Simulation summary

[G0W0@ωB97X-D3(BJ)//ωB97X-D3(BJ)] gaseous BHF, name: fluorohydridoboron (remark: not checked against measurements): ionisation energy of occupied level 7, counted from the highest, degenerate levels grouped = 20.1 eV, ionisation energy of occupied level 8, counted from the highest, degenerate levels grouped = 38.8 eV
[G0W0@ωB97X-D3(BJ)//ωB97X-D3(BJ)] gaseous YCl2(NEt2), name: dichloro(diethylamido)yttrium (remark: not checked against measurements): ionisation energy of occupied level 7, counted from the highest, degenerate levels grouped = 12.0 eV, ionisation energy of occupied level 8, counted from the highest, degenerate levels grouped = 12.8 eV, ionisation energy of occupied level 9, counted from the highest, degenerate levels grouped = 13.2 eV, ionisation energy of occupied level 10, counted from the highest, degenerate levels grouped = 14.0 eV, ionisation energy of occupied level 11, counted from the highest, degenerate levels grouped = 14.7 eV, ionisation energy of occupied level 12, counted from the highest, degenerate levels grouped = 15.2 eV
[G0W0@ωB97X-D3(BJ)//ωB97X-D3(BJ)] gaseous Ti(C5Me5)H3, name: trihydrido(pentamethylcyclopentadienyl)titanium (remark: not checked against measurements): ionisation energy of occupied level 7, counted from the highest, degenerate levels grouped = 13.5 eV, ionisation energy of occupied level 8, counted from the highest, degenerate levels grouped = 14.1 eV, ionisation energy of occupied level 9, counted from the highest, degenerate levels grouped = 14.8 eV, ionisation energy of occupied level 10, counted from the highest, degenerate levels grouped = 14.9 eV, ionisation energy of occupied level 11, counted from the highest, degenerate levels grouped = 15.6 eV, ionisation energy of occupied level 12, counted from the highest, degenerate levels grouped = 17.2 eV
[G0W0@ωB97X-D3(BJ)//ωB97X-D3(BJ)] gaseous TaCl3I, name: trichloroiodotantalum (remark: not checked against measurements): ionisation energy of occupied level 7, counted from the highest, degenerate levels grouped = 12.8 eV, ionisation energy of occupied level 8, counted from the highest, degenerate levels grouped = 13.3 eV, ionisation energy of occupied level 9, counted from the highest, degenerate levels grouped = 13.7 eV, ionisation energy of occupied level 10, counted from the highest, degenerate levels grouped = 14.4 eV, ionisation energy of occupied level 11, counted from the highest, degenerate levels grouped = 21.2 eV, ionisation energy of occupied level 12, counted from the highest, degenerate levels grouped = 25.1 eV
[G0W0@ωB97X-D3(BJ)//ωB97X-D3(BJ)] gaseous Rh(NMe2)2, name: bis(dimethylamido)rhodium (remark: not checked against measurements): ionisation energy of occupied level 7, counted from the highest, degenerate levels grouped = 8.4 eV, ionisation energy of occupied level 8, counted from the highest, degenerate levels grouped = 8.7 eV, ionisation energy of occupied level 9, counted from the highest, degenerate levels grouped = 9.4 eV, ionisation energy of occupied level 10, counted from the highest, degenerate levels grouped = 10.9 eV, ionisation energy of occupied level 11, counted from the highest, degenerate levels grouped = 12.6 eV, ionisation energy of occupied level 12, counted from the highest, degenerate levels grouped = 12.9 eV
[G0W0@ωB97X-D3(BJ)//ωB97X-D3(BJ)] gaseous SeMe(vinyl), name: methyl(vinyl)selenium: ionisation energy of occupied level 7, counted from the highest, degenerate levels grouped = 16.0 eV, ionisation energy of occupied level 8, counted from the highest, degenerate levels grouped = 18.5 eV
[G0W0@ωB97X-D3(BJ)//ωB97X-D3(BJ)] gaseous AlMe(OMe), name: methoxo(methyl)aluminium (remark: not checked against measurements): ionisation energy of occupied level 7, counted from the highest, degenerate levels grouped = 15.3 eV, ionisation energy of occupied level 8, counted from the highest, degenerate levels grouped = 15.4 eV, ionisation energy of occupied level 9, counted from the highest, degenerate levels grouped = 16.2 eV, ionisation energy of occupied level 10, counted from the highest, degenerate levels grouped = 22.1 eV, ionisation energy of occupied level 11, counted from the highest, degenerate levels grouped = 22.1 eV, ionisation energy of occupied level 12, counted from the highest, degenerate levels grouped = 30.3 eV
[G0W0@ωB97X-D3(BJ)//ωB97X-D3(BJ)] gaseous ZrOBr2, name: dibromooxozirconium (remark: not checked against measurements): ionisation energy of occupied level 7, counted from the highest, degenerate levels grouped = 12.9 eV, ionisation energy of occupied level 8, counted from the highest, degenerate levels grouped = 23.6 eV, ionisation energy of occupied level 9, counted from the highest, degenerate levels grouped = 26.7 eV, ionisation energy of occupied level 10, counted from the highest, degenerate levels grouped = 38.8 eV
[G0W0@ωB97X-D3(BJ)//ωB97X-D3(BJ)] gaseous NiCl2(cod), name: dichloro(1,5-cyclooctadiene)nickel (remark: not checked against measurements): ionisation energy of occupied level 7, counted from the highest, degenerate levels grouped = 10.9 eV, ionisation energy of occupied level 8, counted from the highest, degenerate levels grouped = 10.9 eV, ionisation energy of occupied level 9, counted from the highest, degenerate levels grouped = 11.0 eV, ionisation energy of occupied level 10, counted from the highest, degenerate levels grouped = 11.1 eV, ionisation energy of occupied level 11, counted from the highest, degenerate levels grouped = 12.0 eV, ionisation energy of occupied level 12, counted from the highest, degenerate levels grouped = 12.1 eV
[G0W0@ωB97X-D3(BJ)//ωB97X-D3(BJ)] gaseous SiH3(nBu), name: butylsilane: ionisation energy of occupied level 7, counted from the highest, degenerate levels grouped = 13.9 eV, ionisation energy of occupied level 8, counted from the highest, degenerate levels grouped = 14.9 eV, ionisation energy of occupied level 9, counted from the highest, degenerate levels grouped = 16.3 eV, ionisation energy of occupied level 10, counted from the highest, degenerate levels grouped = 17.6 eV, ionisation energy of occupied level 11, counted from the highest, degenerate levels grouped = 19.5 eV
[G0W0@ωB97X-D3(BJ)//ωB97X-D3(BJ)] gaseous RhMe2, name: dimethylrhodium (remark: not checked against measurements): ionisation energy of occupied level 7, counted from the highest, degenerate levels grouped = 10.7 eV, ionisation energy of occupied level 8, counted from the highest, degenerate levels grouped = 10.9 eV, ionisation energy of occupied level 9, counted from the highest, degenerate levels grouped = 13.5 eV, ionisation energy of occupied level 10, counted from the highest, degenerate levels grouped = 14.0 eV, ionisation energy of occupied level 11, counted from the highest, degenerate levels grouped = 21.5 eV
[G0W0@ωB97X-D3(BJ)//ωB97X-D3(BJ)] gaseous MoCl3(NCMe), name: (acetonitrile)trichloromolybdenum (remark: not checked against measurements): ionisation energy of occupied level 7, counted from the highest, degenerate levels grouped = 11.7 eV, ionisation energy of occupied level 8, counted from the highest, degenerate levels grouped = 12.0 eV, ionisation energy of occupied level 9, counted from the highest, degenerate levels grouped = 12.3 eV, ionisation energy of occupied level 10, counted from the highest, degenerate levels grouped = 12.7 eV, ionisation energy of occupied level 11, counted from the highest, degenerate levels grouped = 12.9 eV, ionisation energy of occupied level 12, counted from the highest, degenerate levels grouped = 14.4 eV
[G0W0@ωB97X-D3(BJ)//ωB97X-D3(BJ)] gaseous EtPO3H2, name: ethylphosphonic acid: ionisation energy of occupied level 7, counted from the highest, degenerate levels grouped = 13.8 eV, ionisation energy of occupied level 8, counted from the highest, degenerate levels grouped = 14.5 eV, ionisation energy of occupied level 9, counted from the highest, degenerate levels grouped = 15.4 eV, ionisation energy of occupied level 10, counted from the highest, degenerate levels grouped = 15.9 eV, ionisation energy of occupied level 11, counted from the highest, degenerate levels grouped = 16.2 eV, ionisation energy of occupied level 12, counted from the highest, degenerate levels grouped = 16.7 eV
[G0W0@ωB97X-D3(BJ)//ωB97X-D3(BJ)] gaseous Si(iBu)Cl2, name: dichloro(isobutyl)silicon (remark: not checked against measurements): ionisation energy of occupied level 7, counted from the highest, degenerate levels grouped = 12.7 eV, ionisation energy of occupied level 8, counted from the highest, degenerate levels grouped = 12.7 eV, ionisation energy of occupied level 9, counted from the highest, degenerate levels grouped = 13.1 eV, ionisation energy of occupied level 10, counted from the highest, degenerate levels grouped = 13.3 eV, ionisation energy of occupied level 11, counted from the highest, degenerate levels grouped = 13.8 eV, ionisation energy of occupied level 12, counted from the highest, degenerate levels grouped = 14.1 eV
[G0W0@ωB97X-D3(BJ)//ωB97X-D3(BJ)] gaseous Cu(nacnac)(SMe2), name: (dimethyl sulfide)(N,N'-dimethyl-2,4-pentanediiminato)copper (remark: not checked against measurements): ionisation energy of occupied level 7, counted from the highest, degenerate levels grouped = 9.6 eV, ionisation energy of occupied level 8, counted from the highest, degenerate levels grouped = 10.0 eV, ionisation energy of occupied level 9, counted from the highest, degenerate levels grouped = 10.0 eV, ionisation energy of occupied level 10, counted from the highest, degenerate levels grouped = 10.7 eV, ionisation energy of occupied level 11, counted from the highest, degenerate levels grouped = 10.9 eV, ionisation energy of occupied level 12, counted from the highest, degenerate levels grouped = 12.1 eV
[G0W0@ωB97X-D3(BJ)//ωB97X-D3(BJ)] gaseous GeCl3(NHMe), name: trichloro(methylamino)germane: ionisation energy of occupied level 7, counted from the highest, degenerate levels grouped = 14.3 eV, ionisation energy of occupied level 8, counted from the highest, degenerate levels grouped = 15.2 eV, ionisation energy of occupied level 9, counted from the highest, degenerate levels grouped = 15.7 eV, ionisation energy of occupied level 10, counted from the highest, degenerate levels grouped = 16.8 eV, ionisation energy of occupied level 11, counted from the highest, degenerate levels grouped = 18.6 eV